Computed values

1. MnCo2Al3 [P4/mmm]: r2SCAN meta-GGA (remark: doubtful) total magnetic moment per atom 0.29 Bohr magnetons per atom
2. SrAu$_{2}$Ga$_{2}$Sn (11$\bar{2}$0) surface [P$\bar{3}$m1], film 6.8 angstroms in thickness: HSE12s (remark: doubtful: it includes the strain energy of another functional's geometry) surface energy σ 0.63 J/m2